Relaxed structures from a DFT study of interstitial H near the interface of Al2O3 on In-terminated InAs(001)

They can include metastable forms and reference structures, such as a clean host or a free molecule. Learned potentials proposed many of the starting structures, and made any amorphous part.

A periodic cell (Al62As40H3In48O104, charge +1), relaxed in r2SCAN:
257
Lattice="12.2171 0 0 0 12.2171 0 -0.1269 -0.2775 28.9809" pbc="T T T"
In 2.659 0.265 0.254
In 6.148 8.794 0.285
In 8.95 6.214 0.61
In 11.988 9.071 0.593
In 5.985 3.228 0.798
In 9.264 11.727 0.823
As 1.326 4.223 1.554
As 4.387 7.314 1.575
As 1.489 10.658 1.802
As 4.393 1.47 1.871
As 10.676 1.359 1.967
As 7.286 10.533 1.961
As 10.632 7.479 2.143
As 7.616 4.634 2.191
In 3.007 8.979 3.211
In 0.039 5.841 3.348
In 2.849 2.991 3.386
In 9.146 2.925 3.511
In 5.872 6.117 3.481
In 8.977 9.055 3.466
In 0.015 12.076 3.503
In 5.885 12.137 3.476
As 1.504 7.482 4.832
As 7.519 1.405 4.928
As 4.408 4.475 4.939
As 4.423 10.497 4.909
As 10.586 10.573 4.937
As 1.467 1.433 5.005
As 10.699 4.438 4.977
As 7.487 7.544 5
In 9.075 5.975 6.444
In 12.134 8.973 6.398
In 5.997 2.952 6.453
In 2.947 6.024 6.509
In 6.01 9.09 6.517
In 2.972 12.063 6.486
In 9.07 12.108 6.484
In 12.149 2.913 6.565
As 4.516 1.388 7.99
As 10.574 1.405 8.038
As 7.565 4.434 7.974
As 1.43 4.492 8.048
As 4.543 7.496 8.012
As 10.611 7.479 7.977
As 1.428 10.513 7.954
As 7.549 10.603 8.034
In 3.001 2.949 9.509
In 6.055 5.936 9.548
In 9.081 9.016 9.51
In 3.032 9.06 9.488
In 12.12 12.041 9.49
In 6.047 -0.081 9.591
In 9.103 2.984 9.591
In 12.031 5.918 9.609
As 1.52 7.461 10.917
As 1.421 1.418 10.963
As 7.574 7.476 11.045
As 10.618 10.53 11.041
As 7.559 1.468 11.124
As 4.547 4.395 11.102
As 4.5 10.597 11.079
As 10.457 4.526 11.243
In 0.118 9.053 12.432
In 2.964 -0.017 12.532
In 12.079 2.874 12.527
In 2.932 5.927 12.536
In 9.127 -0.094 12.562
In 6.022 8.974 12.563
In 6.029 2.912 12.761
In 8.905 6.208 12.989
As 11.137 7.343 13.952
As 7.572 10.572 13.998
As 1.338 10.784 13.995
As 1.549 4.219 14.055
As 4.373 7.5 14.059
As 10.725 1.284 14.182
H 8.123 7.534 14.246
As 4.467 1.325 14.267
As 7.418 4.486 14.4
In 9.356 8.933 14.956
In 2.986 9.393 15.364
In 8.935 2.641 15.458
In 0.196 5.74 15.63
In 6.039 11.925 15.636
In 3.143 3.024 15.773
In 5.641 5.929 15.838
In 12.009 11.894 15.94
O 7.431 1.284 16.045
O 11.076 10.017 16.104
O 4.748 10.089 16.339
O 6.809 7.733 16.53
O 4.04 4.691 16.675
O 10.934 5.06 16.795
O 1.698 6.515 16.951
O 1.643 -0.133 17.136
Al 5.364 8.597 17.073
O 9.585 7.644 17.199
O 4.428 7.168 17.395
O 2.057 9.394 17.423
O 8.731 9.848 17.425
O 9.231 2.52 17.52
O 2.35 2.384 17.634
Al 10.642 9.199 17.576
O 11.65 1.163 17.732
Al 7.965 8.272 17.722
O 6.14 0.023 17.838
Al 7.463 1.243 17.801
Al 3.227 5.891 17.775
Al 9.86 5.966 17.751
Al 1.4 7.892 17.999
O 8.373 5.171 18.22
Al 1.099 1.177 18.255
O 11.913 8.147 18.35
Al 2.164 10.901 18.317
O 6.161 9.4 18.447
O 8.81 0.373 18.623
Al 8.484 3.553 18.731
Al 5.427 10.983 18.737
Al 10.254 1.508 18.774
O 6.924 2.664 18.781
Al 9.005 10.903 18.781
O 10.714 10.456 18.926
O 3.725 10.995 19.138
Al 2.82 3.038 19.192
O 2.612 4.774 19.152
O 2.52 7.281 19.25
O 5.527 5.078 19.376
O 7.713 7.593 19.373
O 10.335 6.318 19.463
O 1.073 11.699 19.59
Al 5.851 3.479 19.946
Al 6.422 6.417 19.889
O 1.581 1.944 19.963
O 9.506 2.802 19.965
O 11.995 3.805 20.029
O 4.272 2.626 20.116
Al 11.529 7.952 20.123
O 8.188 10.116 20.053
Al 6.714 9.07 20.247
O 10.981 0.751 20.393
O 5.35 7.803 20.373
Al 11.665 10.988 20.369
Al 11.277 5.241 20.532
Al 3.613 7.882 20.495
Al 1.964 5.657 20.559
O 0.36 6.496 20.634
O 0.317 9.316 20.629
O 5.779 10.713 20.563
Al 9.07 6.717 20.777
Al 1.513 0.396 21.15
O 9.957 8.23 21.055
Al 4.05 10.852 21.067
O 7.51 6.013 21.234
O 3.025 9.405 21.174
Al 0.575 2.957 21.321
O 3.249 0.196 21.384
Al 10.104 1.99 21.419
O 6.766 3.512 21.472
O 3.172 6.54 21.541
O 5.923 0.988 21.559
Al 8.943 9.713 21.602
Al 4.263 1.648 21.652
O 10.454 10.649 21.726
O 1.633 4.347 21.833
O 10.16 5.614 21.821
H 0.762 7.269 21.987
O 7.381 8.677 21.96
Al 1.451 9.523 22.09
O 0.685 11.23 22.108
Al 6.383 11.616 22.303
O 8.729 1.55 22.418
O 1.052 1.552 22.367
Al 7.018 2.085 22.513
O 11.24 2.867 22.497
O 8.071 11.032 22.53
Al 7.095 5.022 22.647
O 0.884 7.914 22.727
O 4.817 10.906 22.799
O 4.035 2.587 23.046
O 5.282 5.093 22.968
Al 4.045 6.33 23.038
Al 11.418 10.987 23.14
O 8.599 4.391 23.405
Al 6.571 8.036 23.391
Al 8.861 0.115 23.517
O 4.824 7.801 23.546
O 10.777 0.35 23.62
Al 1.411 4.701 23.584
Al 10.266 5.183 23.593
O 6.921 0.53 23.747
Al -0.075 1.742 23.742
O -0.07 5.635 23.688
O 2.26 9.896 23.721
O 6.611 3.005 24.047
Al 4.915 3.679 24.017
O 7.237 6.502 23.96
Al 11.949 7.443 23.995
Al 3.616 11.037 24.07
O 2.84 5.624 24.159
O 11.488 9.562 24.178
O 10.253 6.937 24.33
O 0.933 3.247 24.446
O 3.442 0.313 24.853
O 6.573 9.063 24.868
Al 8.23 3.619 24.974
O 8.758 11.441 25.083
O 9.975 4.244 25.332
O 0.427 1.039 25.414
Al 6.627 1.127 25.367
Al 2.221 9.111 25.362
O 0.642 7.891 25.531
O 4.013 10.034 25.5
O 4.546 4.356 25.627
Al 7.374 10.409 25.587
Al 7.078 6.282 25.736
Al 4.939 8.406 25.692
O 8.211 1.96 25.782
O 3.24 7.748 25.796
Al 3.645 5.938 25.851
Al 1.197 2.572 26.049
Al 11.757 9.487 25.959
O 7.186 4.547 26.127
Al 10.096 6.875 26.065
O 6.239 11.679 26.096
O 5.333 1.986 26.167
O 5.429 6.747 26.177
Al 3.758 1.182 26.295
O 1.191 10.302 26.27
O 8.435 7.105 26.523
O 11.121 11.109 26.544
Al 0.469 11.935 26.589
Al 9.437 11.383 26.731
O 11.433 5.881 26.794
O 10.55 8.442 26.776
O 2.651 2.321 26.875
Al 5.726 3.642 26.886
Al 10.833 4.169 26.872
Al 4.844 10.862 26.854
O 2.291 5.663 27.046
Al 0.815 6.725 27.01
O 8.283 10.032 27.037
O 0.132 3.34 27.19
O 5.374 9.294 27.421
O 3.851 -0.144 27.582
Al 8.542 2.044 27.564
Al 9.021 8.647 27.809
O 8.964 0.352 27.921
O 9.983 2.968 27.916
O 6.986 2.661 28.064
H 9.44 5.281 28.106
O 0.765 0.481 28.161
O 4.828 4.169 28.374
O 0.867 7.743 28.367
O 10.042 9.758 28.936
In 11.868 2.223 28.953
In 3.022 5.099 28.968
O 7.959 7.789 28.971

A periodic cell (Al62As40H3In48O104, charge -1), relaxed in r2SCAN:
257
Lattice="12.2171 0 0 0 12.2171 0 -0.1269 -0.2775 28.9809" pbc="T T T"
In 3.307 5.442 0.069
In 2.684 0.214 0.323
In 6.34 8.739 0.535
In 9.002 6.141 0.622
In 12.007 8.994 0.64
In 6.157 3.067 0.716
In 9.366 11.755 0.704
As 1.396 4.202 1.468
As 4.466 7.326 1.657
As 1.503 10.605 1.813
As 10.775 1.349 1.913
As 4.409 1.497 1.87
As 7.432 10.61 1.983
As 7.589 4.627 2.181
As 10.643 7.421 2.177
In 3.031 8.97 3.241
In 0.1 5.788 3.312
In 9.172 2.911 3.392
In 2.864 3.004 3.357
In 5.914 12.165 3.447
In 5.918 6.081 3.53
In 9.04 9.058 3.475
In 0.044 12.073 3.479
As 1.52 7.454 4.816
As 7.563 1.418 4.881
As 10.713 4.406 4.914
As 4.414 4.458 4.938
As 4.47 10.505 4.88
As 10.638 10.571 4.929
As 1.5 1.429 4.973
As 7.518 7.559 4.998
In 6.015 2.931 6.411
In 9.112 5.955 6.38
In 12.161 8.955 6.373
In 3.005 12.061 6.443
In 9.081 12.097 6.43
In 12.152 2.898 6.502
In 2.97 6.016 6.49
In 6.022 9.089 6.503
As 7.556 4.46 7.917
As 10.613 7.47 7.932
As 1.438 10.528 7.907
As 4.529 1.379 7.955
As 10.588 1.391 7.982
As 1.449 4.456 7.987
As 4.54 7.508 8
As 7.562 10.605 7.998
In 3.013 9.081 9.45
In 12.129 12.047 9.443
In 2.985 2.91 9.464
In 9.054 2.943 9.472
In 6.054 5.944 9.516
In 12.08 5.92 9.498
In 9.072 8.997 9.456
In 6.048 12.123 9.542
As 1.491 7.476 10.869
As 1.413 1.395 10.964
As 4.524 4.379 11.027
As 7.576 7.475 11.036
As 10.603 10.538 10.964
As 4.486 10.604 11.034
As 7.556 1.468 11.061
As 10.567 4.396 11.071
In 2.94 5.946 12.428
In 0.013 9.009 12.36
In 9.112 -0.109 12.482
In 2.972 -0.018 12.524
In 5.987 8.993 12.505
In 12.082 2.81 12.564
In 9.11 5.983 12.609
In 6.017 2.918 12.668
As 10.838 7.49 13.919
As 1.394 10.621 13.931
As 7.485 10.641 13.921
As 1.426 4.408 13.996
As 4.367 7.491 13.973
As 10.653 1.234 14.203
As 4.474 1.355 14.226
As 7.488 4.534 14.208
In 9.21 9.152 15.135
In 8.776 2.587 15.37
In 3.187 3.239 15.511
In 2.906 9.196 15.457
In 0.005 5.932 15.552
In 5.76 5.969 15.635
H 8.218 7.724 15.687
In 12 11.676 15.697
In 5.911 11.842 15.711
O 7.21 1.317 16.015
O 10.991 9.898 16.248
O 4.688 10.07 16.183
O 4.031 4.951 16.502
O 10.878 5.137 16.797
O 1.398 6.642 17.049
O 6.333 7.532 16.952
O 1.196 0.101 17.212
O 8.23 9.845 17.235
O 3.708 7.658 17.344
Al 5.09 8.723 17.262
O 2.38 2.65 17.377
O 8.941 2.664 17.436
O 1.723 9.624 17.438
Al 3.044 6.01 17.53
Al 7.916 8.102 17.546
O 9.713 7.76 17.612
Al 7.264 1.355 17.774
Al 9.78 5.987 17.761
Al 10.771 9.181 17.825
O 6.008 0.08 17.944
O 11.48 1.821 17.859
O 8.146 5.349 17.871
Al 0.944 1.694 17.952
Al 1.415 8.057 18.131
Al 1.847 11.137 18.333
O 8.663 0.463 18.465
Al 8.653 10.95 18.505
Al 8.225 3.779 18.577
O 5.677 9.609 18.629
Al 9.98 1.762 18.722
O 6.739 2.787 18.75
O 10.414 10.643 18.781
O 12.018 8.428 18.869
O 3.404 11.427 18.931
Al 2.941 3.179 18.982
O 2.636 4.925 18.997
Al 5.091 11.233 18.965
O 7.552 7.736 19.298
O 5.515 5.14 19.432
O 10.046 5.941 19.506
O 2.305 7.47 19.523
O 1.618 2.141 19.647
O 0.749 11.535 19.829
O 9.234 3.079 19.883
Al 6.384 6.521 19.869
Al 5.812 3.562 20.042
O 8.034 10.238 19.951
O 4.247 2.678 20.083
Al 11.159 11.515 20.117
Al 6.575 9.166 20.184
O 10.597 0.937 20.326
O 0.222 6.138 20.361
O 5.287 7.83 20.412
Al 11.113 5.02 20.54
Al 1.96 5.771 20.463
Al 11.615 7.77 20.485
O 11.561 3.383 20.572
Al 3.585 7.941 20.621
O 5.554 10.85 20.743
Al 9.067 6.629 20.859
O 9.892 8.173 20.956
Al 0.885 2.852 21.09
O 7.468 6.059 21.219
Al 1.499 0.026 21.303
O 3.035 9.479 21.319
Al 10.101 2.395 21.389
Al 8.933 9.74 21.413
O 3.256 0.193 21.486
O 10.613 10.548 21.508
Al 4.237 1.7 21.62
O 6.7 3.57 21.579
O 1.763 4.277 21.624
O 3.144 6.522 21.573
O 5.912 1.08 21.69
Al 4.079 10.826 21.849
O 10.123 5.534 21.896
O 0.244 8.268 21.912
O 7.362 8.812 21.922
O 0.81 1.429 22.126
Al 6.601 11.717 22.247
O 8.773 1.669 22.363
Al 1.585 9.321 22.359
O 0.857 10.967 22.405
O 8.288 11.158 22.352
Al 7.077 2.161 22.616
Al 7.103 5.123 22.692
O 3.835 2.704 22.945
O 10.955 3.014 23.012
Al 4.081 6.395 23.032
O 5.314 5.136 23.052
Al 11.416 10.798 23.072
O 5.34 10.871 23.141
O 4.846 7.904 23.297
Al 1.584 4.642 23.422
O 0.201 5.674 23.442
Al 6.566 8.148 23.369
Al 8.976 0.191 23.463
O 10.854 0.23 23.507
O 8.475 4.32 23.515
Al 10.453 4.936 23.59
O 2.969 10.885 23.584
Al 12.072 1.738 23.678
Al -0.008 7.48 23.729
O 1.835 8.342 23.733
H 2.161 11.401 23.666
O 7.155 0.542 23.794
O 7.285 6.605 23.903
Al 4.819 3.685 23.954
O 11.521 9.39 24.144
O 6.386 2.824 24.198
O 2.924 5.62 24.153
O 1.117 3.168 24.28
O 10.531 6.779 24.292
Al 4.394 11.305 24.524
O 6.623 9.033 24.959
O 8.936 11.327 24.96
O 4.581 0.706 25.063
Al 8.333 3.617 25.126
O 0.625 0.921 25.227
Al 6.517 1.247 25.354
O 10.041 4.256 25.375
Al 2.196 8.785 25.378
Al 7.514 10.414 25.545
O 4.495 4.337 25.595
Al 7.214 6.343 25.68
O 0.681 7.748 25.751
O 4.273 10.124 25.776
O 8.223 1.996 25.901
Al 1.364 2.475 25.884
Al 3.665 5.947 25.851
Al 11.866 9.323 25.911
Al 10.282 6.789 26.004
O 3.447 7.76 25.957
Al 5.11 8.457 26.049
O 1.365 10.224 26.02
O 7.231 4.598 26.159
O 5.565 6.721 26.193
O 6.471 11.676 26.224
O 11.321 10.959 26.418
Al 0.627 11.825 26.443
O 8.605 7.06 26.454
Al 9.648 11.229 26.592
Al 4.157 1.316 26.674
O 5.702 2.157 26.764
O 2.782 2.253 26.775
Al 5.688 3.925 26.811
O 10.67 8.348 26.8
Al 10.959 4.068 26.864
O 11.499 5.765 26.918
O 0.242 3.18 27.002
O 8.443 9.953 26.953
O 2.386 5.637 27.092
Al 0.849 6.612 27.171
Al 5.16 10.882 27.151
Al 8.748 1.838 27.648
O 5.573 9.265 27.667
O 4.096 -0.113 27.768
O 9.443 0.225 27.773
Al 9.125 8.563 27.772
O 10.127 2.909 27.906
O 0.923 0.365 28.008
H 9.371 5.153 28.12
O 5.055 4.272 28.41
O 0.957 7.557 28.579
O 7.563 1.794 28.867
In 12.019 2.107 28.85
O 8.047 7.711 28.919
O 10.11 9.69 28.92

A periodic cell (Al62As40H3In48O104, charge -1), relaxed in r2SCAN:
257
Lattice="12.2171 0 0 0 12.2171 0 -0.1269 -0.2775 28.9809" pbc="T T T"
In 3.233 5.437 0.066
In 2.696 0.25 0.242
In 6.331 8.777 0.534
In 9.016 6.185 0.608
In 11.991 8.907 0.683
In 6.048 3.193 0.808
In 9.414 11.683 0.773
As 1.414 4.173 1.535
As 4.493 7.297 1.644
As 1.53 10.59 1.728
As 4.451 1.43 1.874
As 10.786 1.352 1.899
As 7.446 10.59 2.045
As 7.675 4.606 2.188
As 10.591 7.42 2.261
In 3.052 8.957 3.193
In 0.118 5.795 3.294
In 2.907 2.954 3.373
In 0.085 12.043 3.434
In 9.223 2.887 3.459
In 5.954 6.067 3.517
In 5.937 12.141 3.505
In 9.028 9.057 3.564
As 1.553 7.45 4.798
As 7.592 1.405 4.914
As 4.459 4.436 4.928
As 10.767 4.402 4.935
As 4.473 10.47 4.887
As 10.683 10.575 4.934
As 1.521 1.386 4.969
As 7.521 7.522 5.04
In 6.044 2.927 6.434
In 9.153 5.938 6.403
In -0.013 8.946 6.37
In -0.019 2.875 6.513
In 3.001 5.999 6.47
In 6.034 9.074 6.525
In 3.029 12.038 6.456
In 9.124 12.083 6.451
As 7.6 4.442 7.933
As 10.662 7.465 7.932
As 1.476 10.505 7.924
As 4.564 1.358 7.958
As 10.631 1.374 7.993
As 1.496 4.442 7.986
As 4.56 7.485 8.002
As 7.602 10.584 8.002
In 3.028 2.893 9.473
In 9.099 2.924 9.487
In 6.095 5.94 9.514
In 12.133 5.918 9.503
In 9.131 8.993 9.467
In 3.061 9.065 9.469
In 12.168 12.028 9.459
In 6.092 12.11 9.55
As 1.538 7.476 10.889
As 1.458 1.372 10.97
As 4.571 4.376 11.02
As 7.621 7.47 11.027
As 10.656 10.525 10.996
As 4.542 10.587 11.049
As 7.605 1.445 11.073
As 10.625 4.377 11.061
In 3.011 5.958 12.437
In 0.107 9.039 12.405
In 2.985 -0.073 12.538
In 9.189 -0.094 12.519
In 6.053 8.982 12.523
In 12.121 2.784 12.572
In 9.136 5.947 12.579
In 6.072 2.922 12.656
As 10.914 7.425 13.856
As 7.57 10.622 13.944
As 1.49 4.398 13.966
As 4.427 7.499 13.998
As 1.45 10.621 14.051
As 10.761 1.203 14.248
As 4.469 1.394 14.182
As 7.537 4.519 14.207
In 9.352 9.108 15.064
In 8.865 2.579 15.336
In 3.201 3.253 15.546
In 0.065 5.906 15.527
In 5.779 5.918 15.642
H 8.275 7.766 15.629
In 2.959 9.158 15.56
In 5.915 11.9 15.593
O 7.275 1.313 15.946
In 12.093 11.682 15.898
O 11.108 9.834 16.233
O 4.739 10.112 16.245
O 4.03 4.965 16.534
O 11.025 4.978 16.783
O 6.46 7.487 16.923
O 1.448 6.726 16.987
Al 5.239 8.701 17.201
O 3.855 7.657 17.313
O 1.411 0.058 17.421
O 2.391 2.644 17.397
O 8.981 2.605 17.419
O 8.634 9.688 17.373
O 9.827 7.576 17.505
Al 8.059 7.959 17.524
Al 3.071 6.072 17.562
O 1.85 9.634 17.6
Al 7.285 1.358 17.703
O 8.209 5.269 17.741
Al 9.879 5.832 17.693
O 5.943 0.154 17.82
O 11.507 1.633 17.837
Al 10.629 9.181 17.788
Al 0.984 1.663 18.015
Al 1.318 8.075 18.133
O 8.629 0.431 18.463
Al 8.249 3.739 18.542
O 5.963 9.601 18.502
Al 8.793 10.943 18.571
Al 1.958 11.088 18.581
Al 9.996 1.7 18.716
O 6.733 2.786 18.683
O 11.947 8.447 18.836
O 10.552 10.708 18.795
Al 5.269 11.171 18.832
Al 2.927 3.202 19.001
O 2.618 4.937 18.99
O 7.655 7.635 19.308
O 3.578 11.155 19.306
O 5.504 5.141 19.389
O 2.315 7.416 19.427
O 10.015 5.843 19.451
O 1.595 2.199 19.667
O 9.216 3.009 19.857
Al 6.354 6.518 19.862
Al 5.803 3.548 19.988
O 8.162 10.187 19.969
O 0.84 11.529 20.023
O 4.225 2.695 20.112
Al 6.686 9.153 20.148
Al 11.236 11.517 20.189
O 10.617 0.929 20.338
O 5.281 7.889 20.31
Al 1.932 5.768 20.447
O 0.206 6.195 20.36
Al 11.618 7.844 20.47
Al 3.556 7.951 20.535
O 11.539 3.416 20.57
Al 11.105 5.063 20.565
O 5.752 10.841 20.604
Al 9.01 6.659 20.723
O 9.896 8.179 20.919
Al 0.851 2.866 21.117
O 7.424 6.083 21.218
Al 4.054 10.887 21.249
O 2.99 9.432 21.305
Al 10.076 2.386 21.378
O 6.719 3.579 21.502
O 3.141 6.547 21.533
Al 8.976 9.741 21.469
Al 1.463 0.002 21.583
O 3.197 0.233 21.565
O 5.877 1.07 21.615
O 1.749 4.298 21.635
O 10.626 10.575 21.579
Al 4.215 1.726 21.689
O 10.072 5.62 21.848
O 0.223 8.383 21.881
O 7.375 8.769 21.901
O 0.758 1.477 22.2
O 8.73 1.633 22.334
Al 6.477 11.68 22.264
O 8.202 11.103 22.405
Al 7.042 2.145 22.511
Al 1.671 9.261 22.631
O 0.912 10.943 22.637
Al 7.101 5.109 22.659
O 4.985 10.927 22.883
O 3.935 2.731 23.033
O 10.867 3.022 22.982
O 5.316 5.136 23.031
Al 4.014 6.271 22.998
O 4.832 7.868 23.219
Al 11.437 10.81 23.163
O 0.035 5.609 23.329
Al 8.944 0.178 23.435
O 8.53 4.407 23.441
Al 1.494 4.679 23.435
Al 6.653 8.15 23.383
H 4.217 8.627 23.412
O 10.81 0.246 23.506
Al 10.391 4.943 23.533
Al 12 7.442 23.5
O 7.027 0.505 23.738
Al 11.971 1.794 23.73
O 7.208 6.593 23.944
O 1.449 7.95 23.855
O 2.897 9.778 23.855
O 6.547 2.909 24.095
Al 4.903 3.707 24.068
O 2.907 5.55 24.16
O 10.449 6.84 24.239
O 11.418 9.425 24.237
O 1.015 3.239 24.304
Al 3.96 11.056 24.33
O 3.678 0.412 24.873
O 6.629 9.115 24.875
Al 8.311 3.655 25.017
O 8.886 11.452 25.007
O 0.369 1.108 25.344
Al 6.679 1.252 25.31
O 10.023 4.27 25.348
Al 2.147 8.842 25.279
Al 7.473 10.494 25.529
O 4.65 4.45 25.674
Al 7.186 6.332 25.74
O 8.29 2.002 25.771
O 3.509 7.799 25.763
O 4.428 10.174 25.764
Al 1.242 2.604 25.931
Al 3.715 5.985 25.894
O 1.301 10.425 25.936
Al 10.274 6.889 25.96
Al 11.867 9.441 26
O 7.252 4.589 26.12
O 5.424 2.066 26.245
Al 5.106 8.54 26.157
O 6.47 11.819 26.191
O 0.833 8.07 26.274
Al 3.869 1.248 26.357
O 5.627 6.851 26.352
O 8.596 7.092 26.445
Al 0.551 11.944 26.446
O 11.226 11.076 26.573
Al 9.54 11.371 26.668
O 2.687 2.371 26.771
O 11.51 5.864 26.805
O 10.618 8.422 26.787
Al 5.825 3.708 26.937
Al 10.89 4.182 26.879
O 8.383 10.019 26.962
O 0.209 3.363 27.111
O 2.421 5.742 27.122
Al 5.152 11.027 27.099
Al 0.85 6.66 27.308
Al 8.629 2.022 27.556
O 4.041 -0.004 27.688
Al 9.083 8.596 27.732
O 5.565 9.421 27.738
O 9.062 0.325 27.879
O 10.083 2.933 27.896
O 0.887 0.469 28.037
O 7.112 2.707 28.095
H 9.539 5.235 28.134
O 4.907 4.178 28.42
In 11.998 2.192 28.861
O 8.028 7.729 28.903
O 10.098 9.661 28.947
O 0.834 7.121 28.959
